sapphire (alumina), H$_{i}$–H$_{i}$ pair, charge +2, atom: Al with 6 O at 1.81 to 2.21 Å, 4.0 Å from the defect by DFT (r2SCAN) => net Bader charge on Al in the ground state 2.51 e, shift in the QTAIM atomic charge of Al from its value in the defect-free crystal 0.00 e
wurtzite AlN [P63mc], Ge on Al's site next to O on N's site, charge 0 by DFT (r2SCAN) => mean Bader charge on 2 Al atoms at 2.2 Å from the defect centre 2.42 e, net Bader charge of one aluminum atom located 2.3 Å from the centre of the defect 2.43 e, net Bader charge of one nitrogen atom located 2.7 Å from the centre of the defect -2.19 e, net Bader charge of one nitrogen atom located 2.8 Å from the centre of the defect -2.19 e, net Bader charge of one nitrogen atom located 2.9 Å from the center of the defect, for the lower-valued of 2 kinds of site there -2.41 e, N QTAIM charge (single atom, 2.9 Å from the defect centre, higher-valued of 2 site types there) -2.21 e